Simulation summary

DFT (r2SCAN) run on chi-WCo₃ finished: density = 13.02 g/cm³, energy above competing phases = 88 meV/atom, cohesive energy = 5.45 eV/atom, states at Fermi level = 0.67 per eV per atom
r2SCAN+rVV10 run on SnTe in Pnma, no spin finished: density = 6.43 g/cm³, cohesive energy = 3.23 eV/atom; vs experimental value: SnTe (Fm-3m): density = 6.45 g/cm³ (298 K), cohesive energy = 568 kJ/mol (heats of formation)
DFT (r2SCAN) run on HfCu₄Si₂ in P4₂/mnm, No. 136 finished: density = 8.74 g/cm³, energy above competing phases = -14 meV/atom, cohesive energy = 4.80 eV/atom, states at Fermi level = 0.32 per eV per atom
DFT (r2SCAN) run on Li₂Mn₃O₇ in P1̄, No. 2 finished: density = 4.12 g/cm³, energy above competing phases = 17 meV/atom, cohesive energy = 4.86 eV/atom
DFT (r2SCAN) run on HoPt₅Si in P4/mmm, No. 123 finished: density = 16.98 g/cm³, energy above competing phases = -24 meV/atom, states at Fermi level = 0.23 per eV per atom
rev-vdW-DF2 run on AlGeSe3 in R-3 finished: density = 4.78 g/cm³, energy above competing phases = 5 meV/atom
DFT (r2SCAN) run on Rb2GeTeO6 in Imma finished: density = 5.56 g/cm³, energy above competing phases = 174 meV/atom, cohesive energy = 3.93 eV/atom
DFT (r2SCAN) run on AgIn₃Sb₂Te₂ in P4̄m2, No. 115 finished: density = 5.69 g/cm³, energy above competing phases = 7 meV/atom, cohesive energy = 2.77 eV/atom
r2SCAN+rVV10 run on pyrite-type Ir₃Te₈ in R3̄, No. 148 finished: density = 9.85 g/cm³, energy above competing phases = 1 meV/atom, cohesive energy = 4.19 eV/atom, states at Fermi level = 0.31 per eV per atom
r2SCAN+rVV10 run on AsTe in Fm-3m finished: density = 6.63 g/cm³, energy above competing phases = 124 meV/atom, cohesive energy = 2.65 eV/atom, states at Fermi level = 0.48 per eV per atom
DFT (r2SCAN) run on La₁₂Co₆Te in Im3̄, No. 204 finished: density = 6.61 g/cm³, energy above competing phases = 82 meV/atom, cohesive energy = 4.26 eV/atom, states at Fermi level = 0.74 per eV per atom
DFT (r2SCAN) run on Pm₄Si₃ in I4̄3d, No. 220 finished: density = 5.95 g/cm³, energy above competing phases = -8 meV/atom, states at Fermi level = 0.06 per eV per atom
r2SCAN+rVV10 run on SnTe₅ in P3̄m1, No. 164 finished: density = 6.68 g/cm³, energy above competing phases = 66 meV/atom, cohesive energy = 2.70 eV/atom, states at Fermi level = 0.56 per eV per atom
DFT-PBEsol run on VCrC in P2₁2₁2, No. 18 finished: density = 6.36 g/cm³, energy above competing phases = 50 meV/atom, states at Fermi level = 0.62 per eV per atom
r2SCAN+rVV10 run on Na₂OsO₄ in P6̄2m, No. 189 finished: density = 6.18 g/cm³, energy above competing phases = 6 meV/atom, cohesive energy = 4.73 eV/atom
DFT (r2SCAN) run on Pt9Cu3B5 in P-62m finished: density = 15.89 g/cm³, energy above competing phases = 10 meV/atom, cohesive energy = 5.76 eV/atom, states at Fermi level = 0.20 per eV per atom
DFT (r2SCAN) run on CdSb₂O₅ in Pbca, No. 61 finished: density = 6.64 g/cm³, energy above competing phases = 49 meV/atom, cohesive energy = 4.00 eV/atom
DFT (r2SCAN) run on Mn5Os3 in Amm2, no spin finished: density = 14.78 g/cm³, cohesive energy = 4.77 eV/atom, states at Fermi level = 0.999 per eV per atom
DFT (r2SCAN) run on Zn₄MnTe₄Se in I4̄, No. 82 finished: density = 5.39 g/cm³, energy above competing phases = 34 meV/atom, cohesive energy = 2.68 eV/atom
DFT (r2SCAN) run on KNa2PS4 in I-42m finished: density = 2.03 g/cm³, cohesive energy = 3.37 eV/atom
DFT (r2SCAN) run on Hf₂CoCuGe₂ in P3m1, No. 156 finished: density = 11.05 g/cm³, energy above competing phases = 13 meV/atom, cohesive energy = 5.43 eV/atom, states at Fermi level = 0.11 per eV per atom
DFT (r2SCAN) run on scheelite-type KTcO4 in I41/a finished: density = 3.31 g/cm³, energy above competing phases = -157 meV/atom, cohesive energy = 4.93 eV/atom
DFT (r2SCAN) run on ZnSO4 in F-43m finished: density = 2.27 g/cm³, energy above competing phases = 97 meV/atom, cohesive energy = 4.10 eV/atom; vs experimental value: ZnSO4 (Pnma): density = 3.8 g/cm³, cohesive energy = 2389 kJ/mol (standard enthalpy of atomisation at 298 K)
DFT (r2SCAN) run on half-Heusler MgCuBi finished: density = 7.66 g/cm³, energy above competing phases = 29 meV/atom, cohesive energy = 2.78 eV/atom, states at Fermi level = 0.15 per eV per atom
DFT (r2SCAN) run on CaMg₃O₄ in Cmmm, No. 65 finished: density = 3.51 g/cm³, energy above competing phases = 97 meV/atom, cohesive energy = 5.26 eV/atom
r2SCAN+rVV10 run on ZnSnAsP in I2₁2₁2₁, No. 24 finished: density = 5.10 g/cm³, energy above competing phases = 5 meV/atom, cohesive energy = 3.19 eV/atom
DFT (r2SCAN) run on monoclinic bismuth oxide finished: density = 9.27 g/cm³, energy above competing phases = -44 meV/atom, cohesive energy = 3.90 eV/atom; vs experimental value: density = 9200 kg/m³, or 9.2 g/cm³ (monoclinic), cohesive energy = 3.61 eV per atom (heats of formation)
r2SCAN+rVV10 run on Li₃P₁₁ in Cm, No. 8 finished: density = 2.11 g/cm³, energy above competing phases = -9 meV/atom, cohesive energy = 3.45 eV/atom
DFT (r2SCAN) run on MnCuAl₂ in P4/mmm, No. 123 finished: density = 5.37 g/cm³, energy above competing phases = -2 meV/atom, cohesive energy = 3.86 eV/atom, states at Fermi level = 0.30 per eV per atom
r2SCAN+U run on Sr₂Mn₂O₅ in Pbam, No. 55 finished: density = 5.35 g/cm³, energy above competing phases = -20 meV/atom
DFT (r2SCAN) run on Mn₃FeGe₄ in R3, No. 146 finished: density = 7.80 g/cm³, energy above competing phases = 118 meV/atom, cohesive energy = 3.76 eV/atom, states at Fermi level = 0.48 per eV per atom
DFT (r2SCAN) run on Y₂MgSe₄ spinel finished: density = 4.37 g/cm³, energy above competing phases = 2 meV/atom, cohesive energy = 4.85 eV/atom